First-principles data

[DFT (PBEsol)] Mn-Co-Ga compound MnCoGa (I4mm), (110) face, 10.4 Å thin film: mean NN distance = 2.414 Å, film thickness (nucleus to nucleus) = 8.870 Å, minimum interatomic distance = 2.317 Å